First-principles data

Hf3Co6B3Si2Ge (Fmm2, No. 42), (001) plane strained biaxially by -2.25%, remaining dimensions unchanged | DFT-HSE06 | DOS within ~0.4 eV of E_F: 0.264 states/eV per atom | E_strain: 21.37 meV per atom | average in-plane normal stress (+ tensile, − compressive): -13.75 GPa
WAlO4 (Immm), at 15 GPa | DFT-PBEsol (remark: doubtful: the cells may differ in a second way, such as a distortion that only some of them made, so their differences needn't come from the stated change) | DOS within ~0.4 eV of E_F: 0.484 states/eV per atom
Hf4AlC3 (P6_3/mmc, No. 194) | LAK | DOS within ~0.4 eV of E_F: 0.200 states/eV per atom
Fe2Rh5Cu (I4/mmm, No. 139) | BEEF-vdW | DOS within ~0.4 eV of E_F: 1.268 states/eV per atom | maximum site-projected spin moment: 2.975 μB